Simulation summary

* amorphous Al2O3 surface with OH at an areal density of 7.2 nm⁻², surface Al atom (bonded to 3 O, and to S of the adsorbate; 1.7 Å below the adsorbate-free surface's top heavy atom) beside reacted atomic S (turned into HOS (with OH from the slab, on Al)), coverage 0.90 per nm²: PBEsol ΔSCF on r2SCAN+rVV10 geometries (remark: its lab check passed, but had no case like this; one small patch, and a learned potential made the glass; the surface is metastable, as it has a lower form; its calibration, in a metal, may not carry over; other products may be lower) Al 2p3/2 XPS binding energy referred to the vacuum level of the surface before adsorption and calibrated to a single measured peak 79.41 eV
* bare NiAl (110) substrate, surface Al atom (bonded to 6 Ni and 4 Al, and to N of the adsorbate; 0.1 Å above the adsorbate-free surface's top heavy atom; one of 2 alike) beside intact adsorbed NH, coverage 1.08 per nm²: PBEsol ΔSCF on r2SCAN+rVV10 geometries (remark: its lab check passed, but had no case like this; its calibration, in a metal, may not carry over) BE(Al 2p3/2) relative to the Fermi edge with single-line experimental calibration 72.62 eV
* bare (111)-oriented aluminum surface, surface Al atom (bonded to 9 Al, and to C of the adsorbate; 0.1 Å above the adsorbate-free surface's top heavy atom) beside the adsorbed product of the step Mo(CO)6 → Mo(CO)5* + CO*, coverage 0.91 per nm²: RPBE ΔSCF on r2SCAN+rVV10 geometries (remark: its lab check passed, but had no case like this; the product may have lower forms) BE(Al 2p3/2) relative to the Fermi edge with single-line experimental calibration 72.93 eV, Al 2p3/2 CLS relative to the substrate component 0.29 eV
* bare AlN (10-10) substrate, surface Al atom (bonded to 4 N, and to Mg of the adsorbate; 0.9 Å below the adsorbate-free surface's top heavy atom) beside intact adsorbed MgCp2, coverage 1.08 per nm²: r2SCAN ΔSCF on r2SCAN+rVV10 geometries (remark: its lab check passed, but had no case like this; partly dissociated, with a bond stretched by over 18%; its calibration, in a metal, may not carry over) Al 2p3/2 XPS binding energy referred to the vacuum level of the surface before adsorption and calibrated to a single measured peak 77.44 eV
* bare RuAl (110) substrate, surface Al atom (bonded to 6 Ru and 4 Al, and to Cl of the adsorbate; level with the adsorbate-free surface's top heavy atom) beside reacted SiH2Cl2 (split into ClSi (on Ru), 2 × H (on Ru) and Cl (on Al and Ru)), coverage 1.00 per nm²: RPBE ΔSCF on r2SCAN+rVV10 geometries (remark: its lab check passed, but had no case like this; its calibration, in a metal, may not carry over; other products may be lower) BE(Al 2p3/2) relative to the Fermi edge with single-line experimental calibration 72.68 eV